Simulation summary

Formula, Space group, Case, Theory, Remark, Result
ordered In₀.₂₅Ga₀.₇₅S, "Pm, No. 6", -, PET-OMAD-S (machine-learned potential), -, bulk modulus B 27 GPa
Cu₂CaGeTe₄, "I4̄2m, No. 121", "under biaxial strain of -2.4% in the (100) plane, other dimensions fixed", PET-OMat-S+D3(BJ) (machine-learned potential), -, lowest zone-centre optic mode frequency (negative when imaginary) -32.97 1/cm
Mg₂RuGa, "Imm2, No. 44", -, HSE06, doubtful: it includes the strain energy of another functional's geometry, enthalpy of formation -0.3 eV per atom
CaMg₂Ag₂, "I4/mmm, No. 139", -, vdW-DF2, -, volume per atom 25 A^3/atom
MgRuAs, "P6̄2m, No. 189", -, r2SCAN, -, DOS within ~0.2 eV of E_F 0.380 states/eV per atom
Hg4SSe2Te, Pmm2, -, PBEsol, -, enthalpy of formation -0.2 eV per atom
MgCu₄Tl, "F4̄3m, No. 216", -, r²SCAN+SOC, -, DOS within ~0.2 eV of E_F 0.401 states/eV per atom
ordered Mg₀.₇₅Zn₀.₂₅O, "P4/mmm, No. 123", -, LAK, -, volume per atom 10 A^3/atom
YSeO, "Cmce, No. 64", -, SevenNet-l3i5 (machine-learned potential), -, enthalpy of formation -2.5 eV per atom
CoNiCuSn₂, "P3m1, No. 156", -, vdW-DF-cx, -, volume per atom 16 A^3/atom
Sn₂SiS₂Se₄, "P3m1, No. 156", in the unit cell of Sn₂GeS₂Se₄, HISS, -, calculated minimum direct energy gap 1.673 eV
Sn2Ge3, R-3m, -, HISS, -, calculated band gap 0.0 eV
CrNi2, P63/mmc, on the lattice of CrRh2, HSE06, doubtful, lowest zone-centre optic mode frequency (negative when imaginary) 60.31 1/cm
Cd2Zn2STe3, Pmm2, -, r²SCANh, -, calculated minimum direct energy gap 1.658 eV
In3AlNAs3, Cm, -, PBEsol, -, lowest zone-centre optic mode frequency (negative when imaginary) 38.08 1/cm
D022-MgAl₃, "I4/mmm, No. 139", -, r²SCAN+rVV10, -, calculated band gap 0.0 eV
ordered SrS₀.₂Se₀.₈, "I4/mmm, No. 139", at a pressure of 2 GPa, r²SCAN+D4, -, average ε_∞ 4.688; direction-averaged n(0) 2.165; birefringence (n_e − n_o) -0.002
ordered ZnGa₁.₅Al₀.₅O₄, "R3̄m, No. 166", "under biaxial strain of +3% in the (0001) plane, other dimensions fixed", r2SCAN, -, lowest zone-centre optic mode frequency (negative when imaginary) 133.8 1/cm; average ε_∞ 3.802; direction-averaged n(0) 1.950; birefringence (n_e − n_o) -0.043
yttrium pentaphosphide, "P2₁/m, No. 11", "+1.6% uniaxial deformation along [010], cell otherwise fixed", r2SCAN, -, calculated minimum direct energy gap 0.966 eV
ZrTaC, "R3m, No. 160", -, HSE06, -, DOS within ~0.2 eV of E_F 0.502 states/eV per atom; average Fermi velocity 5.163 10⁵ m/s; VRH shear modulus G 47.11 GPa; VRH Young's modulus 130.3 GPa; C11 348.3 GPa; C12 115.3 GPa
CsLiI2, P4/nmm, -1.5% uniaxial strain along [001], PBEsol, without LO-TO splitting, maximum zone-center phonon frequency (no LO-TO splitting) 336 1/cm
In₂Al₄N₃As₃, "P3m1, No. 156", -, MACE-MPA-0 (machine-learned potential), without LO-TO splitting, maximum zone-center phonon frequency (no LO-TO splitting) 716 1/cm
Cd4S2SeTe, I-4, -, LDA, -, enthalpy of formation -0.5 eV per atom
Pt₄Pd₆LiCu, "I4/mmm, No. 139", -, r²SCAN+SOC, -, enthalpy of formation -0.1 eV per atom